First-principles data

BaCo2AsP (I4mm) / DFT (r2SCAN) / zz component of the P electric-field-gradient tensor in its principal axis system 0.81 ×10²¹ V/m² / asymmetry parameter η of the P EFG tensor 0.00
C14H16N2O8Zn (P-1) / r2SCAN+rVV10 / zz component of the N electric-field-gradient tensor in its principal axis system 4.40 ×10²¹ V/m² / asymmetry parameter η of the N EFG tensor 0.20 / absolute value of the nuclear quadrupole coupling constant of nitrogen 2.17 MHz / maximum nitrogen nuclear quadrupole resonance (NQR) frequency 1.74 MHz / zz component of the Zn electric-field-gradient tensor in its principal axis system 4.41 ×10²¹ V/m² / asymmetry parameter η of the Zn EFG tensor 0.49
FrScPo$_2$ (P6$_3$/mmc, no. 194) / r2SCAN+rVV10 / zz component of the Po electric-field-gradient tensor in its principal axis system -3.14 ×10²¹ V/m² / asymmetry parameter η of the Po EFG tensor 0.00
SnMoF$_6$ (C2/m, no. 12) / r2SCAN+U / zz component of the Sn electric-field-gradient tensor in its principal axis system -5.90 ×10²¹ V/m² / asymmetry parameter η of the Sn EFG tensor 0.12 / zz component of the Mo electric-field-gradient tensor in its principal axis system -15.8 ×10²¹ V/m² / asymmetry parameter η of the Mo EFG tensor 0.02 / absolute value of the nuclear quadrupole coupling constant of molybdenum 8.42 MHz / maximum molybdenum nuclear quadrupole resonance (NQR) frequency 2.53 MHz
Zr2SnSb2 (P4/mbm) / DFT (r2SCAN) / zz component of the Zr electric-field-gradient tensor in its principal axis system 2.56 ×10²¹ V/m² / asymmetry parameter η of the Zr EFG tensor 0.76 / absolute value of the nuclear quadrupole coupling constant of zirconium 10.9 MHz / maximum zirconium nuclear quadrupole resonance (NQR) frequency 3.00 MHz / zz component of the Sn electric-field-gradient tensor in its principal axis system 50.3 ×10²¹ V/m² / asymmetry parameter η of the Sn EFG tensor 0.00
Na$_3$Tl$_3$AgCl$_8$ (C2/m, no. 12) / r2SCAN+rVV10 / zz component of the Ag electric-field-gradient tensor in its principal axis system 14.3 ×10²¹ V/m² / asymmetry parameter η of the Ag EFG tensor 0.06
W$_2$MoCoB$_3$ (Cmcm, no. 63) / DFT (r2SCAN) / zz component of the W electric-field-gradient tensor in its principal axis system -4.77 ×10²¹ V/m² / asymmetry parameter η of the W EFG tensor 0.12 / zz component of the Mo electric-field-gradient tensor in its principal axis system -3.30 ×10²¹ V/m² / asymmetry parameter η of the Mo EFG tensor 0.93 / absolute value of the nuclear quadrupole coupling constant of molybdenum 1.75 MHz / maximum molybdenum nuclear quadrupole resonance (NQR) frequency 0.470 MHz
Mg$_2$FeIr$_5$Si$_2$ (P4/mbm, no. 127) / DFT (r2SCAN) / zz component of the Mg electric-field-gradient tensor in its principal axis system 0.85 ×10²¹ V/m² / asymmetry parameter η of the Mg EFG tensor 0.76 / absolute value of the nuclear quadrupole coupling constant of magnesium 4.07 MHz / maximum magnesium nuclear quadrupole resonance (NQR) frequency 1.12 MHz / zz component of the Fe electric-field-gradient tensor in its principal axis system -2.01 ×10²¹ V/m² / asymmetry parameter η of the Fe EFG tensor 0.00
MnRu$_4$Al$_3$ (Pmmm, no. 47) / DFT (r2SCAN) / zz component of the Mn electric-field-gradient tensor in its principal axis system 0.43 ×10²¹ V/m² / asymmetry parameter η of the Mn EFG tensor 0.94 / absolute value of the nuclear quadrupole coupling constant of manganese 3.43 MHz / maximum manganese nuclear quadrupole resonance (NQR) frequency 0.915 MHz
Zn3InGaO6 (R3m) / DFT (r2SCAN) / zz component of the In electric-field-gradient tensor in its principal axis system 7.05 ×10²¹ V/m² / asymmetry parameter η of the In EFG tensor 0.00 / absolute value of the nuclear quadrupole coupling constant of indium 132 MHz / maximum indium nuclear quadrupole resonance (NQR) frequency 21.9 MHz / zz component of the Ga electric-field-gradient tensor in its principal axis system -4.75 ×10²¹ V/m² / asymmetry parameter η of the Ga EFG tensor 0.00
LaPd$_2$Si (Pnma, no. 62) / DFT (r2SCAN) / zz component of the La electric-field-gradient tensor in its principal axis system 9.37 ×10²¹ V/m² / asymmetry parameter η of the La EFG tensor 0.45 / absolute value of the nuclear quadrupole coupling constant of lanthanum 46.7 MHz / maximum lanthanum nuclear quadrupole resonance (NQR) frequency 9.79 MHz / zz component of the Pd electric-field-gradient tensor in its principal axis system 9.31 ×10²¹ V/m² / asymmetry parameter η of the Pd EFG tensor 0.97
YZr3Fe8 (R3m) / DFT (r2SCAN) / zz component of the Y electric-field-gradient tensor in its principal axis system 0.07 ×10²¹ V/m² / asymmetry parameter η of the Y EFG tensor 0.00
K$_2$Hg$_3$Ge$_2$Te$_8$ (C2, no. 5) / r2SCAN+rVV10 / zz component of the K electric-field-gradient tensor in its principal axis system 0.42 ×10²¹ V/m² / asymmetry parameter η of the K EFG tensor 0.80 / absolute value of the nuclear quadrupole coupling constant of potassium 0.618 MHz / maximum potassium nuclear quadrupole resonance (NQR) frequency 0.340 MHz / zz component of the Ge electric-field-gradient tensor in its principal axis system 2.39 ×10²¹ V/m² / asymmetry parameter η of the Ge EFG tensor 0.45
Sc$_8$P$_3$OS$_4$ (R$\bar{3}$m, no. 166) / DFT (r2SCAN) / zz component of the P electric-field-gradient tensor in its principal axis system 0.37 ×10²¹ V/m² / asymmetry parameter η of the P EFG tensor 0.72 / zz component of the O electric-field-gradient tensor in its principal axis system 0.75 ×10²¹ V/m² / asymmetry parameter η of the O EFG tensor 0.00 / absolute value of the nuclear quadrupole coupling constant of oxygen 0.463 MHz / maximum oxygen nuclear quadrupole resonance (NQR) frequency 0.139 MHz
BaLaAl$_2$Ge$_2$ (P$\bar{3}$m1, no. 164) / DFT (r2SCAN) / zz component of the Ge electric-field-gradient tensor in its principal axis system -1.40 ×10²¹ V/m² / asymmetry parameter η of the Ge EFG tensor 0.00 / absolute value of the nuclear quadrupole coupling constant of germanium 6.62 MHz / maximum germanium nuclear quadrupole resonance (NQR) frequency 1.10 MHz
Ca$_2$Rh$_3$Ir$_3$B$_4$ (P2/m, no. 10) / DFT (r2SCAN) / zz component of the Ca electric-field-gradient tensor in its principal axis system 5.12 ×10²¹ V/m² / asymmetry parameter η of the Ca EFG tensor 0.16 / absolute value of the nuclear quadrupole coupling constant of calcium 5.06 MHz / maximum calcium nuclear quadrupole resonance (NQR) frequency 1.08 MHz